Calculated properties

According to r2SCAN+D4+SOC, BiCuMg [P4/nmm] has a calculated band gap of 0.00 eV.